First-principles data

Ba5Ga [P4/mmm], Sr substituting for Ba (site 2 of 3), 1 in 20; PBEsol; lattice constant a 4.118 Å; lattice constant c 17.09 Å; mean distance from the doped site to its 5 nearest neighbours 3.435 Å; change in volume per atom -0.806 %
D022 NbAl3 [I4/mmm], In substituting for Nb, 20% In; r2SCAN; lattice constant a 3.923 Å; lattice constant c 8.468 Å; mean distance from the doped site to its 12 nearest neighbours 2.906 Å; change in volume per atom 3.364 %